amorphous InGaZnO4 generated with a cooling rate of 3 K/ps, O atom (bonded to 2 In and 1 Zn at 1.94 to 2.08 Å), melt-quench model no. 2, without defects by HSE06 on r²SCAN geometries (remark: such values missed their lab check; a learned potential made the glass) -> oxygen-17 quadrupolar coupling C_Q 5.25 MHz